AgInOCl2 (space group Pmmn) / HSE06 / calculated band-gap energy 0.95 eV
Cs₃Co₂O₅ (space group Pm), transition: Curie / r2SCAN+U linear response, Monte Carlo / Curie temperature from linear-response exchange parameters 312 K
RbCuThSe₃ (space group Cmcm) / r²SCAN / magnetic moment per atom 0.00 μB/atom
AlPO₄ (aluminum orthophosphate) (space group Cc) / PBE / formation enthalpy -2.63 eV atom⁻¹ [measured: AlPO4 (berlinite, P3121): formation enthalpy -1733.4 kJ/mol (298.15 K)]